First-principles data

Formula; Space group; Functional; V/N [Å3/atom]
lithium nickelate; P4/mmm; PBE; 8.1